Calculated properties

formula, case, functional, remark, log10 of the forward rate constant from the adsorbed state (s⁻¹) at 250 °C
a-SiO2 slab with 4.1 surface OH per nm², "reaction Mo(cht)(CO)3 → Mo(cht)(CO)2* + CO (Mo(cht)(CO)3 = tricarbonyl(cycloheptatriene)molybdenum) at a full inhibitor layer of butylphosphonic acid (bound by BuPO3H2 + OH* → PC4H10O3* + H2O; 3.4 per nm²), less one molecule per cell,, at a gas pressure of 10 Pa, in a 1.45 nm² simulation cell", transition-state theory on HSE06-D3(BJ)//r²SCAN+rVV10, "not checked against measurements; a spectator ligand has slipped on or left its metal; from a constrained structure, not a true saddle; one patch of a glass that a learned potential made; the slab has a lower form; with estimated vibrations", -6.0